Calculated properties

Within r2SCAN+rVV10, the ligand transfer F* + BCl3 → Cl* + BFCl2, which hands Cl to a top Sc atom (originally bonded to 5 F) on 5-fold site on the ScF3(100) surface (1.62 nm² cell) is found to have a r(Cl–Sc) for the newly formed bond, product of 2.66 Å.